First-principles data

| compound | symmetry | system | functional | remark | result | experiment |
|---|---|---|---|---|---|---|
| CuCNSe | R3m, #160 | - | PET-OMAD-S (machine-learned potential) | - | c44 7.58 GPa; maximum zone-centre phonon frequency ω_max of the modelled cell 2162 cm-1; Poisson's ratio (Hill) 0.360; polycrystalline longitudinal sound velocity 4.204 km s⁻¹; transverse elastic wave velocity in the polycrystal 1.968 km s⁻¹; Debye temperature ΘD from the average sound velocity 246.7 K | - |
| TaTiCo6 | P4/nmm, #129 | 2/2 superlattice | PBEsol+DMFT | - | largest local d moment surviving at long times in the paramagnet 0.401 μ_B; largest instantaneous d-electron local moment 1.614 μ_B; mass enhancement m*/m 1.586 | - |
| Ti3V3MoFe | R-3, #148 | 2/2 superlattice | PBEsol | - | heat of formation -0.02 eV per atom | - |
| Ti6NiPt | Pm-3, #200 | 1/1 superlattice | PBEsol | - | volume 14.9 Å3/atom | - |
| Zn2Pb2PBi2Sb | P1 | - | PBEsol | - | mass density 7.436 g/cm³; average nearest-neighbor distance 2.544 Å; cell parameter a 6.251 Å; unit-cell parameter b 6.335 Å; unit-cell edge length c 7.641 Å; avg. distance from Pb to its 4 NNs 2.898 Å | - |
| SmOBr | P4/nmm, #129 | - | OFR2 | - | magnetic moment per atom 1.67 μB/atom | - |
| Y2CrFeIn | Pmmm, #47 | 1/1 superlattice | PBEsol | - | Debye temperature ΘD from the average sound velocity 298.1 K | - |
| BiTeSe | C2/m | - | PBEsol | - | volume 31.3 Å3/atom | - |
| Mg2Cd4S4TeSe | Cm, #8 | - | PBEsol | - | heat of formation -0.78 eV per atom | - |
| Fe2CoPt | P-6m2 | - | r2SCAN | - | N(E) within ~0.4 eV of EF 0.772 states/eV per atom; spin polarisation in the vicinity of the Fermi level -61.02 %; maximum local spin moment 3.105 μ_B | - |
| Be4IrAl | F-43m, #216 | - | HSE06 | - | calculated electronic band gap 1.20 eV | - |
| AlYAg2 | Fm-3m, #225 | - | rSCAN | doubtful: it includes the strain energy of another functional's geometry | heat of formation -0.35 eV per atom | - |
| Zn4TeSSe2 | P222_1, #17 | 2/2 superlattice | PET-OMat-S (machine-learned potential) | - | Voigt–Reuss–Hill shear modulus 26.64 GPa; Hill-averaged Young's modulus 68.65 GPa; Poisson's ratio (Hill) 0.289; polycrystalline longitudinal sound velocity 4.243 km s⁻¹; transverse elastic wave velocity in the polycrystal 2.313 km s⁻¹; Debye temperature ΘD from the average sound velocity 265.8 K | - |
| Ti2Ni2SiGe | Pmc21 | 4 + 4 superlattice | PET-OMat-S (machine-learned potential) | - | Voigt–Reuss–Hill shear modulus 80.02 GPa; Hill-averaged Young's modulus 205.7 GPa; Poisson's ratio (Hill) 0.285; polycrystalline longitudinal sound velocity 6.454 km s⁻¹; transverse elastic wave velocity in the polycrystal 3.538 km s⁻¹; Debye temperature ΘD from the average sound velocity 492.1 K | - |
| argutite (GeO2) | - | - | HSE06 | - | photon energy at which the absorption coefficient reaches 10 μm⁻¹ 6.255 eV; R at 589 nm 9.305 %; real part of the complex refractive index at 589 nm 1.878; 589 nm extinction coefficient 0.000; real part of the complex refractive index at 193 nm 2.110; 193 nm extinction coefficient 0.174 | refractive index 2.016 (crystalline, 6-coordinated Ge, at 589 nm, mean over crystal directions if anisotropic) |
| TaMnO2F4 | P4/mmm, #123 | 2/2 superlattice | PBEsol+DMFT | not the ground state | largest local d moment surviving at long times in the paramagnet 3.863 μ_B; largest instantaneous d-electron local moment 3.941 μ_B | - |
| A15 V3Sn | - | - | r2SCAN-L | doubtful: it includes the strain energy of another functional's geometry | heat of formation -0.06 eV per atom | formation enthalpy -66.9 kJ/mol (cubic, 298 K) |
| Nb4Pt | R-3m, #166 | - | PET-MAD-S 1.6 (machine-learned potential) | - | volume 17.5 Å3/atom | - |
| Cs2LuScTe4 | R-3m, #166 | 1/1 superlattice | HSE06 | - | volume 37.3 Å3/atom | - |
| Ti2In2N | R-3m, #166 | - | r2SCAN | - | cell parameter a 3.128 Å; unit-cell edge length c 29.18 Å; mass density 6.840 g/cm³; average nearest-neighbor distance 2.401 Å; avg. distance from In to its 10 NNs 3.050 Å | - |
| Nb2V2Pt | P2/m | 1 + 1 superlattice | MS2 | doubtful: it includes the strain energy of another functional's geometry | heat of formation -0.20 eV per atom | - |
| Cu3Au-type NbIr3 | - | - | vdW-DF-cx | - | N(E) within ~0.4 eV of EF 0.440 states/eV per atom | - |
| RhCo4 | C2/m, #12 | - | PET-OMat-S (machine-learned potential) | - | Voigt–Reuss–Hill shear modulus 85.32 GPa; Hill-averaged Young's modulus 216.5 GPa; maximum zone-centre phonon frequency ω_max of the modelled cell 239.3 cm-1; Poisson's ratio (Hill) 0.269; polycrystalline longitudinal sound velocity 5.286 km s⁻¹; transverse elastic wave velocity in the polycrystal 2.974 km s⁻¹ | - |
| LiNaTa2Se6 | Amm2, #38 | - | PBEsol | - | effective mass of electrons 0.66 m₀ | - |